{"compound": "HfVO4", "space_group": "Pmn21", "system": "neutral O vacancy (next to 1 V), 24-atom cell", "method": "r2SCAN", "remark": "doubtful: a label or description may not fit the structure that was computed", "mean outward shift of the defect site's first shell of neighbours [Å]": 0.215, "largest shift of a host atom [Å]": 0.216}
{"compound": "Pb4SnSe2Te3", "space_group": "Cm", "system": "neutral Te vacancy (site 3 of 3), 30-atom cell", "method": "r2SCAN", "mean outward shift of the defect site's first shell of neighbours [Å]": -0.155, "largest shift of a host atom [Å]": 0.526}
{"compound": "InGa2AlSb4", "space_group": "Pmm2", "system": "neutral Sb vacancy (next to 2 Ga and 2 In), under -1.6% of biaxial strain in the (001) plane ({001} on the underlying tetragonal axes), 32-atom cell", "method": "PBEsol", "mean outward shift of the defect site's first shell of neighbours [Å]": -0.221, "largest shift of a host atom [Å]": 0.750}
{"compound": "GaAlAsSb", "space_group": "Pm", "system": "neutral Al monovacancy (site 2 of 4), supercell of 32 atoms", "method": "PBEsol", "mean outward shift of the defect site's first shell of neighbours [Å]": -0.328, "largest shift of a host atom [Å]": 0.376}